[GGA-PBEsol] intermetallic La4Pt3Zn (Pmm2): lattice constant a = 3.968 Å, lattice constant b = 4.507 Å, lattice constant c = 11.10 Å, density = 10.09 g/cm³, mean distance to the nearest neighbour = 2.940 Å
[r²SCAN] intermetallic Sc4PtNi2Ga (R-3m): lattice constant a = 4.567 Å, lattice constant c = 22.54 Å, density = 6.877 g/cm³, mean distance to the nearest neighbour = 2.763 Å
[r²SCAN] Pb2SiGe2 (Cm), -2% uniaxial strain along [100]: lattice constant a = 22.21 Å, lattice constant b = 4.249 Å, lattice constant c = 6.242 Å, density = 6.861 g/cm³, mean distance to the nearest neighbour = 2.530 Å, shortest distance from Ge to its first shell of neighbours = 2.380 Å
[r²SCAN+rVV10] AlB4N3P2 (Fmm2): lattice constant a = 2.889 Å, lattice constant b = 7.171 Å, lattice constant c = 25.56 Å, density = 2.185 g/cm³, mean distance to the nearest neighbour = 1.585 Å
[HSE06+D3] ordered ZrS0.2Se1.8 (P3m1): lattice constant a = 3.763 Å, lattice constant c = 31.41 Å, density = 5.170 g/cm³, mean distance to the nearest neighbour = 2.666 Å, shortest distance from Se to its first shell of neighbours = 2.680 Å, longest distance from Se to its first shell of neighbours = 2.695 Å
[GGA-PBEsol] InGa4N2As3 (R3m), uniaxial strain ∥ [11-20]: +1.2%: lattice constant a = 3.724 Å, lattice constant c = 46.90 Å, density = 5.673 g/cm³, mean distance to the nearest neighbour = 2.212 Å, shortest distance from Ga to its first shell of neighbours = 1.928 Å, longest distance from Ga to its first shell of neighbours = 2.464 Å
[r²SCAN] Ba2HfBiO6 (P-1), -2.4% biaxial strain in the (010) plane: lattice constant a = 5.874 Å, lattice constant b = 6.076 Å, lattice constant c = 5.895 Å, density = 8.314 g/cm³, mean distance to the nearest neighbour = 2.206 Å, shortest distance from O to its first shell of neighbours = 2.053 Å
[r²SCAN] ordered CuBS0.5Se1.5 (P1): lattice constant a = 6.012 Å, lattice constant b = 6.012 Å, lattice constant c = 7.380 Å, density = 5.366 g/cm³, mean distance to the nearest neighbour = 2.091 Å
[r²SCAN] ordered Cd0.6Hg0.4S0.2Se0.8 (R3m): lattice constant a = 4.321 Å, lattice constant c = 52.88 Å, density = 6.330 g/cm³, mean distance to the nearest neighbour = 2.632 Å, shortest distance from Se to its first shell of neighbours = 2.650 Å, longest distance from Se to its first shell of neighbours = 2.677 Å
[r²SCAN] cubic ferroferric oxide: lattice constant a = 8.350 Å, density = 5.284 g/cm³, mean distance to the nearest neighbour = 1.925 Å, shortest distance from O to its first shell of neighbours = 1.875 Å, longest distance from O to its first shell of neighbours = 2.049 Å; vs experiment: a = 8.391 Å (spinel, synthetic), density 5.197 g/cm³ (inverse spinel)
[r²SCAN] Sc3In3SnSe8 (R-3m), at 1 GPa: lattice constant a = 7.838 Å, lattice constant c = 22.18 Å, density = 5.191 g/cm³, mean distance to the nearest neighbour = 2.800 Å, shortest distance from In to its first shell of neighbours = 3.138 Å, longest distance from In to its first shell of neighbours = 3.156 Å
[r²SCAN] intermetallic Ti2Ag3 (I4/mmm), P = 5 GPa: lattice constant a = 3.356 Å, lattice constant c = 14.67 Å, density = 8.428 g/cm³, mean distance to the nearest neighbour = 2.789 Å, shortest distance from Ag to its first shell of neighbours = 2.789 Å, longest distance from Ag to its first shell of neighbours = 2.938 Å